According to optB86b-vdW, Au1 Ca1 Sr2 [Pnma, no. 62] (remark: doubtful: it includes the strain energy of another functional's geometry) has a formation enthalpy of -0.45 eV per atom.
At the PET-OMat-S (machine-learned potential) level, ordered AlAs0.5P0.3Sb0.2 [Pm, no. 6] shows a formation enthalpy of -0.20 eV per atom.
At the HSE level, Co4 Cu3 Ni6 Pt1 [P1, no. 1] (remark: doubtful: it includes the strain energy of another functional's geometry) shows a formation enthalpy of -0.05 eV per atom.
According to GGA-PBEsol, Co6 Fe6 Mn1 Ni1 [Amm2, no. 38] has a formation enthalpy of 0.04 eV per atom.
At the r²SCAN level, ordered TiMnCoSn0.25Ge0.75 [P-43m, no. 215] shows a formation enthalpy of -0.28 eV per atom.
At the LDA level, L12 Ni3Ge shows a formation enthalpy of -0.31 eV per atom. In the lab, it shows a formation enthalpy of -117 kJ/mol.
According to r²SCAN, GdCuGa3 [I4mm] (remark: doubtful: it includes the strain energy of another functional's geometry) has a formation enthalpy of -0.53 eV per atom.
According to GGA-PBEsol, ordered Sc2Te2.5Se0.5 [C2, no. 5] has a formation enthalpy of -1.25 eV per atom.
At the GGA-PBEsol level, Cr1 Ru3 Ta2 [R-3m, no. 166] shows a formation enthalpy of -0.13 eV per atom.
At the r²SCAN level, BaHfP2 [R-3m] shows a formation enthalpy of -1.32 eV per atom.
According to PET-OMat-S (machine-learned potential), Co2 Lu3 Mg3 Y1 [Pm, no. 6] has a formation enthalpy of -0.17 eV per atom.
According to optPBE-vdW, Fe1 Pd4 Pt4 [I4/mmm, no. 139] (remark: doubtful: it includes the strain energy of another functional's geometry) has a formation enthalpy of -0.09 eV per atom.
At the HSE level, Ga1 Mn1 [R-3m, no. 166] (remark: doubtful: it includes the strain energy of another functional's geometry) shows a formation enthalpy of 0.03 eV per atom.
At the r²SCAN level, Ge1 N1 Sc4 Sn1 [Cmcm, no. 63] shows a formation enthalpy of -1.19 eV per atom.
At the SCAN level, ordered Sn0.5Ge0.5S0.5Se0.5 [P2_1/m, no. 11] (remark: doubtful: it includes the strain energy of another functional's geometry) shows a formation enthalpy of -0.32 eV per atom.
At the r²SCAN level, Co1 Cu5 Ni1 [C2/c, no. 15] (remark: doubtful) shows a formation enthalpy of 0.08 eV per atom.
According to vdW-DF3-opt1, ordered SnSi1.5Ge1.5C [I-4m2, no. 119] (remark: doubtful: it includes the strain energy of another functional's geometry) has a formation enthalpy of 0.38 eV per atom.
According to TPSS, Ir1 Mo4 Ru1 W2 [Pmmm, no. 47] (remark: doubtful: it includes the strain energy of another functional's geometry) has a formation enthalpy of 0.01 eV per atom.
At the SevenNet-l3i5 (machine-learned potential) level, Co8 Sc1 Ti3 [R3m, no. 160] shows a formation enthalpy of -0.36 eV per atom.
At the LAK level, ordered PbSe0.375S0.625 [P2/m, no. 10] shows a formation enthalpy of -0.75 eV per atom.
According to MACE-MPA-0 (machine-learned potential), Cu1 Ge2 Ni3 Si2 Sr4 [Fmm2, no. 42] has a formation enthalpy of -0.43 eV per atom.
At the GAM level, Ni2 Se3 Sn1 [P-3m1, no. 164] shows a formation enthalpy of -0.01 eV per atom.
At the r²SCAN level, Zn4SnSi3P8 [C2] shows a formation enthalpy of -0.35 eV per atom.
According to HSE, Mg2Hf2Pt4SbAs3 [C2] (remark: doubtful: it includes the strain energy of another functional's geometry) has a formation enthalpy of -1.00 eV per atom.
At the r²SCAN+SOC level, Al8 Ir2 W1 [Immm, no. 71] (remark: doubtful: it includes the strain energy of another functional's geometry) shows a formation enthalpy of -0.56 eV per atom.
At the r²SCAN level, Ge1 Nb2 Ta3 [Cmmm, no. 65] shows a formation enthalpy of -0.14 eV per atom.
At the PET-OMat-S (machine-learned potential) level, Ag4 Zn5 [I4/mmm, no. 139] shows a formation enthalpy of -0.05 eV per atom.
At the GGA-PBEsol level, Mo1 Ta1 W1 [I4mm, no. 107] shows a formation enthalpy of -0.15 eV per atom.
At the GGA-PBEsol level, Ba2 Nb2 O7 [C2/m, no. 12] shows a formation enthalpy of -2.89 eV per atom.
According to MACE-MPA-0 (machine-learned potential), Bi1 Li1 Sr1 Te3 [P2_1/m, no. 11] has a formation enthalpy of -0.92 eV per atom.
According to LDA, Pd4 Pt1 Ta2 [C2/m, no. 12] (remark: doubtful: it includes the strain energy of another functional's geometry) has a formation enthalpy of -0.53 eV per atom.
According to HSE, Co2 Ni5 Pd4 [C2/m, no. 12] (remark: doubtful: the cells may be in different spin or electronic states, so their differences needn't come from the stated change) has a formation enthalpy of -0.23 eV per atom.